Formula & Space group & Method & Real part of the dielectric constant at a wavelength of 633 nm & Imaginary permittivity ε″ at 633 nm \\
\hline
YRhGe & P-62m & DFT-r2SCAN & 5.0 & 11 \\
VFeRh4Zn2 & P4/mmm & DFT-r2SCAN & 7.7 & 37 \\
Ba2Pt5Au5 & Pmmm & DFT-r2SCAN & -1.3 & 22 \\
Ba2NiRh3Sn4 & P-4m2 & DFT-r2SCAN & -6.2 & 13 \\
phi-AgIn2 & I4/mcm & DFT-r2SCAN & -31 & 20 \\
BaRhIrGe2 & I-4m2 & DFT-r2SCAN & 0.69 & 14 \\
Sr3MgIn2 & Cmmm & DFT-r2SCAN & -6.8 & 15 \\
CaYCuAg & F-43m & DFT-r2SCAN & -1.6 & 5.8 \\
NiRh4ZnIn2 & P4/mmm & DFT-r2SCAN & -3.6 & 24 \\
Fe5Pt4 & I4/mmm & DFT-r2SCAN & -3.2 & 28 \\
Zn2Ga5 & R-3m & DFT-r2SCAN & -37 & 18 \\
Ba3Rh4Si16 & I4/mmm & DFT-r2SCAN & -1.1 & 17 \\
RuSn6Bi2 & P-62m & r²SCAN+rVV10 & -7.1 & 32 \\
Ba2Sr2Pt & P4/mmm & DFT-r2SCAN & -8.4 & 8.1 \\
rhombohedral Gd2Co17 & - & DFT-r2SCAN & -1.8 & 21 \\
PdGa2 & Fm-3m & DFT-r2SCAN & -14 & 7.5 \\
FeAl5 & Pmma & DFT-r2SCAN & 7.4 & 40 \\
Dy5Tl3 & P6_3/mcm & DFT-r2SCAN & 1.3 & 19 \\
La2Au3Al4Sn & P-4m2 & DFT-r2SCAN & 0.22 & 21 \\
AgTe2O6 & P-31m & DFT-r2SCAN & 3.5 & 1.8 \\
Ru2RhGa3 & P4/mmm & DFT-r2SCAN & 2.4 & 9.6 \\
Sc8SiTe4Se3 & R-3m & DFT-r2SCAN & 3.0 & 8.0 \\
Sr2Pd3Au4 & Fmmm & DFT-r2SCAN & -2.2 & 19 \\
Zr4NiPd & P4/mcc & DFT-r2SCAN & -9.0 & 22 \\